Within DFT-PBE, the (110) surface of NaNO2 (Imm2) (14.8 Å film) is found to have a surface energy of 0.16 J/m².
A (11-20)-oriented surface of CuPt-ordered InGaAs2 (R3m, rhombohedral) (6.2 Å thick) was studied in PBE+D3(BJ) (remark: doubtful: it includes the strain energy of another functional's geometry), where its surface energy equals 0.72 J/m².
Within r2SCAN+rVV10, a (010)-oriented surface of cobalt arsenide (Pnma, orthorhombic) (5.2 Å thick) (remark: doubtful: it includes the strain energy of another functional's geometry) is found to have a surface energy of 1.55 J/m².
Within DFT-r2SCAN, a (010)-oriented surface of AlB3N2P2 (Cm, monoclinic) (6.1 Å thick) is found to have a surface energy of 0.64 J/m².
A (0001)-oriented surface of FeCo2 (P-3m1, trigonal) (6.2 Å thick) was studied in PET-OMat-S (machine-learned potential), where its surface energy equals 2.14 J/m².
A (110)-oriented surface of cubic strontium fluoride (10.4 Å thick) was studied in DFT-PBE, where its surface energy equals 0.53 J/m². When SrF2 (fluorite, Fm-3m) is measured, the surface energy is 0.42 J/m² (controlled cleavage).
Within MACE-MPA-0 (machine-learned potential), the (110) surface of RuNiCu3 (I4mm) (7.1 Å film) is found to have a surface energy of 1.71 J/m².
A (010)-oriented surface of TaWMo3 (Cm, monoclinic) (6.7 Å thick) was studied in EAM (force field), where its surface energy equals 2.24 J/m².
Within PBE+D3(BJ), a (11-20)-oriented surface of Ga2PAs (P3m1, trigonal) (3.9 Å thick) (remark: doubtful: it includes the strain energy of another functional's geometry) is found to have a surface energy of 0.74 J/m².
Within DFT-PBE, a (100)-oriented surface of W2Mo (C2/m, monoclinic) (9.5 Å thick) is found to have a surface energy of 3.62 J/m².
Within DFT-PBE, a (001)-oriented surface of RhNi2Al3 (C2/m, monoclinic) (6.2 Å thick) (remark: doubtful: it includes the strain energy of another functional's geometry) is found to have a surface energy of 1.45 J/m².
Within DFT-PBEsol, a (001)-oriented surface of anhydrite (calcium sulphate) (14.0 Å thick) is found to have a surface energy of 0.36 J/m².
A (10-10)-oriented surface of WTiN2 (P-3m1, trigonal) (4.9 Å thick) was studied in PET-OMat-S (machine-learned potential), where its surface energy equals 1.50 J/m².
Within DFT (LDA), a (11-20)-oriented surface of AlB2-type scandium diboride (6.3 Å thick) (remark: doubtful: it includes the strain energy of another functional's geometry) is found to have a surface energy of 3.65 J/m².
Within DFT-PBE, a (010)-oriented surface of InGaAl2P4 (Cm, monoclinic) (3.9 Å thick) (remark: doubtful: it includes the strain energy of another functional's geometry) is found to have a surface energy of 0.60 J/m².
Within DFT-r2SCAN, a (110)-oriented surface of niobium phosphide (I4_1md, tetragonal) (5.9 Å thick) (remark: doubtful: it includes the strain energy of another functional's geometry) is found to have a surface energy of 2.21 J/m².
Within r2SCAN+SOC, a (10-10)-oriented surface of ZrTa2C3 (P-3m1, trigonal) (11.0 Å thick) (remark: doubtful: it includes the strain energy of another functional's geometry) is found to have a surface energy of 3.72 J/m².
Within DFT-PBE, a (110)-oriented surface of chalcopyrite copper gallium disulfide (I-42d, tetragonal) (7.6 Å thick) is found to have a surface energy of 0.42 J/m².
A (010)-oriented surface of Pd2GeSi (P2_1/m, monoclinic) (5.2 Å thick) was studied in DFT-PBEsol, where its surface energy equals 1.39 J/m².
A (100)-oriented surface of Cu2NI (C2, monoclinic) (7.0 Å thick) was studied in PET-OMAD-S (machine-learned potential), where its surface energy equals 0.44 J/m².
Within DFT-PBE, a (010)-oriented surface of Ge2SiC3 (Cm, monoclinic) (9.6 Å thick) is found to have a surface energy of 1.07 J/m².
Within PET-MAD-S 1.6 (machine-learned potential), the (010) surface of SiO2 (Cc) (4.4 Å film) is found to have a surface energy of 0.64 J/m². In the lab, SiO2 (amorphous) shows a mean surface energy of 0.259 J/m² (296 K, surface in air, HF solution calorimetry).
The (010) surface of TiSi (Cmmm) (6.3 Å film) was studied in DFT-PBE, where its surface energy equals 1.12 J/m².
A (0001)-oriented surface of D024 HfPd3 (P6_3/mmc, hexagonal) (16.3 Å thick) was studied in DFT-PBE, where its surface energy equals 1.53 J/m².